DFT results

With LDA, we obtain for MgGeSi2P4 in I-4, no. 82 (remark: doubtful: it includes the strain energy of another functional's geometry) a ΔE_f of -0.15 eV per atom.

With HSE06, we obtain for MgMnTe2 in Cm, no. 8 a highest spin moment of any atom of 4.433 μ_B.

With PBE, we obtain for ordered In0.5Ga0.25Al0.25As in Pm, no. 6 (+3% biaxial strain in the (100) plane) a volume per atom of 27.8 Å³ per atom.

With PBE, we obtain for A15 Nb3Rh (-1.5% uniaxial strain along [110]) a volumetric mass density of 9.271 g/cm3, a mean distance to the closest neighbouring atom of 2.643 Å, a smallest first-neighbour distance of niobium of 2.571 Å, a first-shell Nb bond distance (max.) of 3.176 Å and a mean transverse strain ε_trans of 0.512 %.

With PBE, we obtain for LaErPAs in R3m, no. 160 (+1% uniaxial strain along [0001]) a length of lattice vector a of 4.187 Å, a lattice constant c of 20.72 Å, a volumetric mass density of 6.526 g/cm3, a mean distance to the closest neighbouring atom of 2.928 Å, a smallest first-neighbour distance of phosphorus of 2.893 Å and a first-shell P bond distance (max.) of 2.991 Å.

Calculations on ordered InP0.4As0.4Sb0.2 in Imm2, no. 44 (-3% biaxial strain in the (001) plane) with PET-OMAD-S+D3(BJ) (machine-learned potential) yield an E(ε) − E(0) of 10.44 meV per atom and a ⟨σ_∥⟩ (tension positive) of -2.105 GPa.

With AM05, we obtain for bcc rubidium a mean density of states in a window of roughly ±0.2 eV centred on E_F of 0.901 states/eV per atom and a ⟨v_F⟩ of 7.409 10⁵ m/s.

Calculations on ordered Co2Hf0.5Zr0.5Ni2 in Cmmm, no. 65 with PBEsol yield a volume per atom of 12.9 Å³ per atom.